Q: What does DD-PBE0 on HSE06 geometries give for a vacancy of Ge in α-quartz GeO2 [P3121] (charge -3, spin 1/2, about C1 symmetry, nucleus: Ge with 4 O at 1.73 to 1.74 Å, 4.46 Å from the atom with the most spin) (remark: this charge is never the stable one)?
A: The ⁷³Ge quadrupolar coupling constant is 7.19 MHz and the atomic spin population (Voronoi partitioning) is -0.001 electrons.